Simulation summary

Calculations on C9H4Cl3IO in P-1 with r2SCAN+rVV10 yield a C 2p orbital occupancy per atom of 2.6, a normalized first moment of the occupied C 2p projected density of states about the VBM of -5.03 eV, a H 1s orbital occupancy per atom of 0.6, a normalized first moment of the occupied H 1s projected density of states about the VBM of -6.08 eV, an O 2p orbital occupancy per atom of 4.2 and a normalized first moment of the occupied O 2p projected density of states about the VBM of -5.04 eV.
With r2SCAN meta-GGA, we obtain for Ru3Mg3Ge2Si in #189 a Si 3p orbital occupancy per atom of 2.9 and a silicon 3p band centre (filled states only, Fermi level at zero) of -4.35 eV.
Calculations on Zn3IrMg2 in #166 with r2SCAN meta-GGA yield an Ir 5d orbital occupancy per atom of 8.6, an iridium 5d band centre (filled states only, Fermi level at zero) of -2.70 eV, a Zn 3d orbital occupancy per atom of 10 and a zinc 3d band centre (filled states only, Fermi level at zero) of -7.68 eV.
With r2SCAN meta-GGA, we obtain for CrSbSe2 in R-3m a Se 4p orbital occupancy per atom of 4.6 and a selenium 4p band centre (filled states only, Fermi level at zero) of -3.30 eV.